First-principles data

r2SCAN predicts that the Ag_Cu defect in stannite Cu2MnGeSe4 (1 in every 8 substituted) has an electronic DOS in a window of about ±0.4 eV centered on the Fermi energy of 0.120 states/eV per atom, a spin polarisation near the Fermi level of 15.63 %, a total spin moment ms of the cell of 19.9 μ_B and a largest atomic spin magnetic moment of 4.275 μ_B. r2SCAN+rVV10 gives the Cu_Ge defect in barium gallium aluminum germanide (Ba2Ga3Al4Ge) in P-4m2 (1 in every 4 substituted) an electronic DOS in a window of about ±0.4 eV centered on the Fermi energy of 0.252 states/eV per atom. AM05 gives a neutral N interstitial in Rh2NiAl in P4/mmm (32-atom cell) an electronic DOS in a window of about ±0.4 eV centered on the Fermi energy of 0.944 states/eV per atom. r2SCAN+rVV10 gives the Fe_Co defect in CoAuSn6 intermetallic in R-3 (1 in every 4 substituted) (remark: doubtful) an electronic DOS in a window of about ±0.4 eV centered on the Fermi energy of 0.465 states/eV per atom. MS-B86bl predicts that HfZrNbN3 in P-6m2 has an electronic DOS in a window of about ±0.4 eV centered on the Fermi energy of 0.240 states/eV per atom. r2SCAN+SOC gives the W_Mo defect in molybdenum nickel silicide (MoNi2Si3) in R3m (1 in every 4 substituted) an electronic DOS in a window of about ±0.4 eV centered on the Fermi energy of 0.395 states/eV per atom. HISS predicts that rock-salt NbC in Fm-3m has an electronic DOS in a window of about ±0.4 eV centered on the Fermi energy of 0.269 states/eV per atom. vdW-DF-cx gives In2BNP2 in P3m1 an electronic DOS in a window of about ±0.4 eV centered on the Fermi energy of 0.102 states/eV per atom. HISS gives the neutral V_Os defect in scandium osmium germanide (ScOsGe) in P-62m (27-atom simulation cell) an electronic DOS in a window of about ±0.4 eV centered on the Fermi energy of 0.224 states/eV per atom. SCAN+rVV10 predicts that the Ga_Al defect (next to 3 Mg and 6 Y) in MgYAl intermetallic in P31m (1 in every 9 substituted) has an electronic DOS in a window of about ±0.4 eV centered on the Fermi energy of 0.329 states/eV per atom. HISS predicts that a neutral Ir-on-Al antisite in Ir3InAl2 in P4/mmm (24-atom cell) has an electronic DOS in a window of about ±0.4 eV centered on the Fermi energy of 0.239 states/eV per atom. r2SCAN+SOC gives the neutral V_La defect in lanthanum rhodium germanide (La2Rh3Ge) in R-3m (24-atom simulation cell) an electronic DOS in a window of about ±0.4 eV centered on the Fermi energy of 0.495 states/eV per atom. PBEsol predicts that the neutral V_Pd defect (site 3 of 3) in Pd2Au3Cu intermetallic in C2/m (36-atom simulation cell) has an electronic DOS in a window of about ±0.4 eV centered on the Fermi energy of 0.458 states/eV per atom. HISS predicts that CaCo2SiP in I4mm has an electronic DOS in a window of about ±0.4 eV centered on the Fermi energy of 0.195 states/eV per atom. TM predicts that a neutral Sc-on-Zn antisite in ScRhNiZn in F-43m (32-atom cell) has an electronic DOS in a window of about ±0.4 eV centered on the Fermi energy of 0.499 states/eV per atom. r2SCAN-L gives the Sb_Si defect (site 2 of 4) in Mo3Si4C7 in R3m (8.33% Sb-doped) an electronic DOS in a window of about ±0.4 eV centered on the Fermi energy of 0.362 states/eV per atom. HSE06 predicts that the neutral Ti_Nb defect in TiNbMo6 intermetallic in Amm2 (32-atom simulation cell) has an electronic DOS in a window of about ±0.4 eV centered on the Fermi energy of 0.579 states/eV per atom. PBEsol gives Ru3Rh2Co7 intermetallic in P3m1 an electronic DOS in a window of about ±0.4 eV centered on the Fermi energy of 1.179 states/eV per atom, a spin polarisation near the Fermi level of -9.01 %, a GH of 127.7 GPa, a Young's modulus E in the Hill approximation of 329.0 GPa, a C11 of 457.3 GPa and a C12 of 190.0 GPa. HISS predicts that a neutral Hf vacancy (site 2 of 2) in Hf2Nb2TiC5 in R3m (40-atom cell) has an electronic DOS in a window of about ±0.4 eV centered on the Fermi energy of 0.160 states/eV per atom. SCAN+rVV10 predicts that a neutral V vacancy in PdV2S2Se4 in C2/m (27-atom cell) has an electronic DOS in a window of about ±0.4 eV centered on the Fermi energy of 0.269 states/eV per atom. GFN1-xTB (tight binding) predicts that the neutral V_S defect (site 2 of 8) in tungsten titanium molybdenum sulfide (WTiMo2S8) in P3m1 (36-atom simulation cell) (remark: doubtful: it relaxed to a cell whose proportions differ from the given one's by over 8%) has an electronic DOS in a window of about ±0.4 eV centered on the Fermi energy of 0.327 states/eV per atom. BEEF-vdW gives the Ni_As defect (site 1 of 3) in ordered MoAs0.75P0.25 in Pm (1 in every 12 substituted) an electronic DOS in a window of about ±0.4 eV centered on the Fermi energy of 0.641 states/eV per atom. LDA predicts that titanium selenide (Ti3Se4) in P63/m has an electronic DOS in a window of about ±0.4 eV centered on the Fermi energy of 0.532 states/eV per atom. r2SCAN gives Sr2Cu3S2O3 in Imm2 an electronic DOS in a window of about ±0.4 eV centered on the Fermi energy of 0.453 states/eV per atom. LDA predicts that the Co_Pd defect in SrPd4In intermetallic in F-43m (1 in every 16 substituted) has an electronic DOS in a window of about ±0.4 eV centered on the Fermi energy of 0.563 states/eV per atom, a spin polarisation near the Fermi level of -26.54 %, a total spin moment ms of the cell of 2.237 μ_B and a largest atomic spin magnetic moment of 1.721 μ_B. HSE06 gives the Zn_Al defect in Ir3RhAl4 intermetallic in I4/mmm (1 in every 16 substituted) an electronic DOS in a window of about ±0.4 eV centered on the Fermi energy of 0.137 states/eV per atom. r2SCAN gives the Pb_Ag defect in SrAu2Ag2 intermetallic in I4/mmm (1 in every 10 substituted) an electronic DOS in a window of about ±0.4 eV centered on the Fermi energy of 0.353 states/eV per atom. SG4 gives the C_N defect (3-fold site) in hexagonal W2N3 (1 in every 24 substituted) an electronic DOS in a window of about ±0.4 eV centered on the Fermi energy of 0.397 states/eV per atom. HSE12s predicts that KRbCo4Se4 in Cmmm has an electronic DOS in a window of about ±0.4 eV centered on the Fermi energy of 0.157 states/eV per atom, a spin polarisation near the Fermi level of -100 % and a largest atomic spin magnetic moment of 2.440 μ_B. r2SCAN+D3(BJ) gives the Ru_Nb defect in 1T-NbS2 in P-3m1 (1 in every 9 substituted) an electronic DOS in a window of about ±0.4 eV centered on the Fermi energy of 0.391 states/eV per atom. HSE06 gives the Pb_Sn defect (site 1 of 3) in zinc aluminum tin nitride (Zn3Al2Sn3N8) in Pm (1 in every 6 substituted) an electronic DOS in a window of about ±0.4 eV centered on the Fermi energy of 0.081 states/eV per atom. GFN1-xTB (tight binding) gives the neutral V_Si defect (site 9 of 15) in ordered Sn0.0625Si0.9375 in P3m1 (64-atom simulation cell) an electronic DOS in a window of about ±0.4 eV centered on the Fermi energy of 0.159 states/eV per atom.